First-principles data

As measured, GaAs (F-43m) has a band gap of 1.42 eV (300 K, bulk). PBEsol+D3(BJ) predicts that zinc blende GaAs has a calculated Eg^dir of 0.644 eV.